First-principles data

crystal & space group & case & theory & mean atomic volume [A^3/atom] \\
\hline
Ag4Br3Cl & Pm-3m & - & PBEsol+D3 & 21.5 \\
Mn2AsBr & P3m1 & at 4 GPa & rVV10 & 20.4 \\